Simulation summary

At the r²SCAN+SOC level, NbMoRu₆ (space group P4/mmm) shows a N(E) within ~0.4 eV of E_F of 0.997 states/eV per atom.
At the r2SCAN level, Y₈Ge₃TeSe₄ (space group R3̄m) shows a N(E) within ~0.4 eV of E_F of 0.243 states/eV per atom.
At the PBEsol level, a substitutional indium impurity at the silver site in AgCu₂ (space group Fd3̄m) (1 in every 8 substituted) shows a N(E) within ~0.4 eV of E_F of 0.328 states/eV per atom.
At the vdW-DF2 level, a neutral vacancy on the copper sublattice (next to 10 Cu and 2 Si) in Cu₅Si (pentacopper silicide) (space group P6̄2m) (supercell size: 36 atoms) shows a N(E) within ~0.4 eV of E_F of 0.331 states/eV per atom.
According to PBEsol, a substitutional germanium impurity at the aluminum site in MoSi2-type Cr₂Al (1 in every 9 substituted) has a N(E) within ~0.4 eV of E_F of 0.774 states/eV per atom.
At the PBEsol level, a substitutional lanthanum impurity at the ytterbium site in YbRhIn₅ (space group P4/mmm) (1 in every 4 substituted) (remark: doubtful) shows a N(E) within ~0.4 eV of E_F of 1.067 states/eV per atom.
At the SOGGA11 level, a substitutional platinum impurity at the gold site in CoAuSn₆ (space group R3̄) (1 in every 4 substituted) shows a N(E) within ~0.4 eV of E_F of 0.571 states/eV per atom.
At the PBEsol level, Y₃Au₄Si₄ (space group Immm) shows a N(E) within ~0.4 eV of E_F of 0.377 states/eV per atom.
According to r²SCAN-L, Cr2C (space group I4/mcm) has a N(E) within ~0.4 eV of E_F of 0.887 states/eV per atom.
At the r²SCAN+SOC level, Zr4ZnGa (space group P4/mcc) shows a N(E) within ~0.4 eV of E_F of 1.108 states/eV per atom.
According to optB88-vdW, a neutral Cu vacancy (site 3 of 4) in Mg3YCu8 (space group P1) (36-atom cell) has a N(E) within ~0.4 eV of E_F of 0.449 states/eV per atom.
According to r²SCAN+rVV10, neutral lithium at an interstitial site in MoTiTe₄ (space group P6̄m2) (supercell size: 24 atoms) has a N(E) within ~0.4 eV of E_F of 0.358 states/eV per atom.
At the PBEsol level, Mn substituting for Fe (next to 4 Co, 4 Fe and 4 Ni) in Fe5CoPd2Ni2 (space group P4/mmm) (20% Mn) shows a N(E) within ~0.4 eV of E_F of 0.950 states/eV per atom, a near-E_F spin polarization of -36.64 %, a total magnetization of the cell of 18 Bohr magnetons and a largest atomic spin magnetic moment of 3.053 Bohr magnetons.
At the mBEEF level, TiCuAl₂ (space group Cm) shows a N(E) within ~0.4 eV of E_F of 0.617 states/eV per atom.
At the PBEsol level, a substitutional antimony impurity at the tellurium site in Sc₂GeTe (space group R3̄m) (1 in every 7 substituted) shows a N(E) within ~0.4 eV of E_F of 0.307 states/eV per atom.
At the MS1 level, a substitutional nickel impurity at the palladium site in PdGa₅ (space group I4/mcm) (1 in every 4 substituted) (remark: doubtful) shows a N(E) within ~0.4 eV of E_F of 0.242 states/eV per atom.